DFT results

When the Si knock-on in Si₂N₂O (sinoite structure, axes c < b < a, bonded to 3 N and 1 O, 200-atom cell at 0 K, kicked about 3° off [100], 59° from pointing at a bonded neighbour, on a line that passes 1.5 Å from the N atom 0.9 Å ahead, one trajectory after a recoil of 51.4 eV) is calculated with r²SCAN molecular dynamics, the potential energy relative to the perfect crystal at 36.26 fs is 31.73 eV, the potential energy relative to the perfect crystal at 55.27 fs is 36.07 eV, the potential energy relative to the perfect crystal at 83.15 fs is 39.05 eV, the potential energy relative to the perfect crystal at 123.01 fs is 34.59 eV, the potential energy relative to the perfect crystal at 184.8 fs is 31.11 eV and the potential energy relative to the perfect crystal at 276.53 fs is 27.94 eV.

When the Te knock-on in Sb₂Te₃ (tetradymite structure, bonded to 3 Sb, 140-atom cell at 0 K, at r2SCAN+rVV10's lattice, kicked along [0.09 0.91 -1 0.08], 16° from pointing at a bonded neighbour, on a line that passes 0.8 Å from the Sb atom 2.9 Å ahead, one trajectory after a recoil of 17.2 eV) is calculated with r²SCAN molecular dynamics, the potential energy relative to the perfect crystal at 80.04 fs is 7.13 eV, the potential energy relative to the perfect crystal at 117.18 fs is 8.76 eV, the potential energy relative to the perfect crystal at 177.42 fs is 8.10 eV, the potential energy relative to the perfect crystal at 265.59 fs is 9.55 eV, the potential energy relative to the perfect crystal at 393.09 fs is 7.69 eV and the potential energy relative to the perfect crystal at 588.09 fs is 6.34 eV.

We ran r²SCAN molecular dynamics on the Hf knock-on in HfO₂ (monoclinic baddeleyite structure, axes a < b < c, β = 99°, bonded to 7 O, 192-atom cell at 0 K, kicked about 3° off the line of one of its bonds, away from that neighbour, 16° from pointing at a bonded neighbour, 68° from the c axis, on a line that passes 0.6 Å from the O atom 2.1 Å ahead, one trajectory after a recoil of 61.6 eV) and found that its potential energy relative to the perfect crystal at 92.54 fs is 36.48 eV, its potential energy relative to the perfect crystal at 139.33 fs is 42.34 eV, its potential energy relative to the perfect crystal at 206.21 fs is 40.22 eV, its potential energy relative to the perfect crystal at 310.59 fs is 34.08 eV, its potential energy relative to the perfect crystal at 464.34 fs is 28.41 eV and its potential energy relative to the perfect crystal at 696.83 fs is 23.04 eV.

When the Ga knock-on in GaSb (F4̄3m, No. 216) (bonded to 4 Sb, 144-atom cell at 0 K, kicked along [0.34 0.92 -1], 49° from pointing at a bonded neighbour, on a line that passes 1.1 Å from the Ga atom 4.2 Å ahead, one trajectory after a recoil of 6.91 eV) is calculated with r2SCAN (remark: not checked against measurements), the maximum potential energy along the trajectory relative to the perfect crystal is 6.28 eV.